Calculated properties

1. MnNiAl2 intermetallic (space group P4/mmm): DFT-r2SCAN atomic volume 12.7 Å^3/atom